Calculated properties

Formula	Symmetry	System	Functional	D(E) averaged from about 0.4 eV below to about 0.4 eV above EF [states/eV per atom]
ThAgPO	P4/nmm, No. 129	neutral vacancy on the Th sublattice, supercell size: 32 atoms	DFT (PBEsol)	0.364
ZrMoN2	P3m1, No. 156	at a (0001) biaxial strain of -0.5%, indices referred to the ordered structure's axes	DFT-LDA	0.494
GaB5P3As3	P3m1	Pb substituting for B (site 3 of 5), 1 in 15	LAK	0.063
Ni2CuZn	Fm-3m	-	BLYP	0.469
Zr3CN2	P-1, No. 2	substitutional B impurity at the C site, substituted fraction x = 1/4	DFT (PBE)	0.279
ordered PdGe0.5Si0.5	Pmn21, No. 31	-	DFT (PBEsol)	0.267
ordered Al3Si0.5Ge0.5	P-6m2, No. 187	substitutional Zn impurity at the Ge site, 16.7% Zn-doped	PBE+D3	0.393
Pd2Ge	P31m, No. 157	-	DFT (r2SCAN)	0.228